Simulation summary

Ba<sub>2</sub>AlSi<sub>2</sub>O<sub>7</sub>Cl (P4bm, No. 100) by HSE06 hybrid DFT → formation enthalpy -3.03 eV/atom